First-principles data

Ag2 In2 Se1 Te3 (#5) by MACE-MPA-0 (machine-learned potential) → θ_D from the mean sound velocity 151.0 K
ScZr4In (Cmmm), (010) surface, 7.1 Å film by PBEsol → work function φ 3.98 eV
Ti2V3Mo2 intermetallic (#12) by r2SCAN → lattice parameter a 7.543 Å, unit cell dimension b 4.364 Å, unit cell dimension c 6.768 Å, volumetric mass density 7.070 g/cm³, mean nearest-neighbor separation 2.575 Å, average bond length from Ti to its 14 closest atoms 2.861 Å
Cd5 S2 Se3 (#5), (100)-oriented surface, 4.7 Å slab by r2SCAN → E_vac − E_VBM 6.19 eV
SnSi2Ge3 (Pmm2), neutral Ge vacancy (site 6 of 6), 24-atom cell, from the pure elements by PET-OMat-S (machine-learned potential) → E_form 2.20 eV
Al1 P1 S1 Zn1 (#160), (11-20)-oriented surface, 13.4 Å slab by mTASK → electron affinity 3.06 eV
Ba1 Co2 O8 P2 (#148), neutral O vacancy (4-fold site), 52-atom simulation cell by r2SCAN → mean outward displacement of first-shell atoms from the defect site -0.122 Å, largest displacement magnitude among host-lattice atoms 0.122 Å
C7 Si6 Sn1 (#146), neutral interstitial C, 28-atom simulation cell by LDA → cell spin magnetic moment 1.996 μ_B, max. atomic spin moment m_s 0.664 μ_B
Ag2Cu7 (P-31m), neutral Cu vacancy (next to 6 Ag and 6 Cu), 27-atom cell, Ag-rich by HSE06 (remark: doubtful: it includes the strain energy of another functional's geometry) → E_form 0.59 eV
IrNiCu2Al4 (Cmm2), neutral Ir-on-Ni antisite, 32-atom cell, from the pure elements by LDA (remark: doubtful: it includes the strain energy of another functional's geometry) → E_form -1.33 eV
Ti2TaGe (titanium tantalum germanide) (#123) by PBEsol → electronic DOS in a window of about ±0.2 eV centered on the Fermi energy 0.792 states/eV per atom, average Fermi velocity 2.995 10⁵ m/s, G_H 56.74 GPa, aggregate Young's modulus Y (VRH) 151.5 GPa, C11 192.6 GPa, C12 155.9 GPa
V5MnSi2 (P-4m2), Ni substituting for Si, 1 in 8 by BEEF-vdW (remark: doubtful: it includes the strain energy of another functional's geometry) → substitution energy 2.02 eV
Ir2PtNiAl4 intermetallic (#99), substitutional Ru on the Ir site (8-fold site), 1 out of 8 by r2SCAN → substitution energy 0.12 eV
Ba2Cu2BiS5 (C2/m), (010) surface, 8.1 Å film by HSE06 → computed energy gap 0.00 eV
Sr6RhSb2 (P-62m) by HSE06 → electronic DOS in a window of about ±0.2 eV centered on the Fermi energy 0.647 states/eV per atom
Ta4Nb2C3 (tantalum niobium carbide) (#156), neutral Nb vacancy (site 2 of 2), 36-atom simulation cell by r2SCAN → electronic DOS in a window of about ±0.4 eV centered on the Fermi energy 0.341 states/eV per atom
RhPdZnGa intermetallic (#99) by HISS → electronic DOS in a window of about ±0.4 eV centered on the Fermi energy 0.227 states/eV per atom
RbAgF2 (rubidium silver fluoride) (#166), neutral Rb vacancy, 28-atom simulation cell by r²SCAN+D3(BJ) → cell spin magnetic moment 1 μ_B, max. atomic spin moment m_s 0.104 μ_B
Mg2Sc2Ag3Zn (P-4m2), neutral Sc vacancy, 32-atom cell by HSE06 → electronic DOS in a window of about ±0.4 eV centered on the Fermi energy 0.493 states/eV per atom
LaMnAl3 (Pm-3m), neutral Al-on-La antisite, 40-atom cell by r2SCAN → electronic DOS in a window of about ±0.4 eV centered on the Fermi energy 0.366 states/eV per atom
InHf5N4 (indium hafnium nitride) (#12) by PBEsol → electronic DOS in a window of about ±0.4 eV centered on the Fermi energy 0.526 states/eV per atom
Mg2RhAu intermetallic (#123), (110)-oriented surface, 13.7 Å slab by r²SCAN+D3(BJ)-ATM → work function φ 4.36 eV
BaCoO3 (R-3m), Mn substituting for Co (site 1 of 2), 1 in 6 by PBEsol → lattice parameter a 5.573 Å, unit cell dimension c 20.58 Å, mean distance between the dopant and its 6 nearest neighbours 1.878 Å, relative change in volume per atom 0.425 %
ZnCr2SnO6 (zinc chromium tin oxide) (#146) by DD-RSH-CAM → computed largest spacing between adjacent energy levels near the Fermi level 5.199 eV, computed gap between the highest occupied and lowest unoccupied levels 5.199 eV, max. atomic spin moment m_s 2.677 μ_B